First-principles data

trigonal Ga3NAs2 in P3m1, no. 156, ε_biax = +2.4% in the (10-10) plane by DFT-r2SCAN (remark: without LO-TO splitting) -> top optical phonon 559 cm⁻¹
tetragonal ScNbO4 in I41/amd, no. 141 by DFT-PBEsol (remark: without LO-TO splitting) -> top optical phonon 921 cm⁻¹
tetragonal KMg4SbBi2 in P4/mmm, no. 123, +0.8% strain applied along the [001] axis by DFT-PBEsol (remark: without LO-TO splitting) -> top optical phonon 263 cm⁻¹
monoclinic Pt3PdSi2 in Cm, no. 8 by PET-OMat-S (machine-learned potential) (remark: doubtful; without LO-TO splitting) -> top optical phonon 344 cm⁻¹
CaMg5Bi4 in P-3m1 by PET-MAD-S 1.6 (machine-learned potential) (remark: without LO-TO splitting) -> top optical phonon 231 cm⁻¹
orthorhombic Mn2FePd in Pmm2, no. 25, pressurized to 4 GPa by DFT-PBEsol (remark: doubtful; without LO-TO splitting) -> top optical phonon 297 cm⁻¹
Y2ZnIn in P4/mmm, +2.4% uniaxial strain along [001] by HISS (remark: without LO-TO splitting) -> top optical phonon 152 cm⁻¹
rhombohedral AsAt3 in R-3, no. 148, pressurized to 3 GPa by rVV10 (remark: without LO-TO splitting) -> top optical phonon 172 cm⁻¹